First-principles data

1. KNaAg2Se2 [P-3m1]: PBEsol formation energy -0.6 eV/atom
2. Mg$_2$Sb$_2$SeS$_3$I$_2$ [Cm]: r²SCAN+SOC formation energy -0.9 eV/atom
3. Ag$_2$Rh$_3$Zn [P4/mmm]: PBEsol formation energy 0.2 eV/atom
4. ordered Na$_{0.25}$Li$_{0.75}$HSe [C2]: PBEsol formation energy -0.6 eV/atom
5. CaAg$_2$La [Fm$\bar{3}$m]: vdW-DF-cx (remark: doubtful: it includes the strain energy of another functional's geometry) formation energy -0.3 eV/atom
6. Ti4WIn3 [P4/mmm]: PBEsol formation energy -0.2 eV/atom
7. Ru$_4$Al$_3$Ge [Pmmm]: PBEsol formation energy -0.6 eV/atom
8. MgYZn$_2$ [Fm$\bar{3}$m]: PBEsol formation energy -0.3 eV/atom
9. Pd5InGe [P4/mmm]: HSE06 (remark: doubtful: it includes the strain energy of another functional's geometry) formation energy -0.7 eV/atom
10. InAlNSb [P2221]: MACE-MPA-0 (machine-learned potential) formation energy -0.2 eV/atom
11. ordered Ta$_{0.75}$Nb$_{0.25}$CoGe [P$\bar{4}$3m]: LDA formation energy -0.6 eV/atom
12. ordered In$_{0.2}$Ga$_{0.4}$Al$_{0.4}$P [R3m]: r²SCAN+D4+SOC (remark: doubtful: it includes the strain energy of another functional's geometry) formation energy -0.6 eV/atom